Simulation summary

harmonic transition-state theory on RPBE//rev-vdW-DF2 predicts that the surface reaction MoO2Cl2_ads → MoOCl2_ads + O_ads on Mo(110) with 8.0 × 10¹⁴ cm⁻² of preadsorbed Cl (surface cell area 1.12 nm²) (remark: the layer rearranges into a higher form than its reference, and a lower one may exist; the saddle has no imaginary mode on a rigid slab; may be too fast, as any rise to the separated fragments isn't counted; the reactant is unbound in this method, so this means little) has a log10 of the forward rate constant in s⁻¹ at 200 °C of 6.4, a log10 of the forward rate constant in s⁻¹ at 300 °C of 7.5 and a log10 of the forward rate constant in s⁻¹ at 400 °C of 8.3.
harmonic transition-state theory on r2SCAN+rVV10//rev-vdW-DF2 gives the reaction Ru(C2H4)* → Ru* + C2H4* on Ru(0001) (remark: the same calculation in rev-vdW-DF2 missed its lab check on barriers) a log10 of the forward rate constant in s⁻¹ at 200 °C of 6.8, a log10 of the forward rate constant in s⁻¹ at 300 °C of 7.9, a log10 of the forward rate constant in s⁻¹ at 400 °C of 8.7 and a base-10 logarithm of the per-site reverse rate constant in s⁻¹ at 300 °C and unit coverages of 7.9.